DFT results

crystal & symmetry & system & method & calculated minimum direct energy gap [eV] \\
\hline
GeBi2SeTe3 & - & two-dimensional (2D) nanosheet & LDA (VWN) & 0.815 \\
In3ScN4 & P3m1 & biaxially strained by -0.8% in the (0001) plane & DFT-HSE06 & 1.601 \\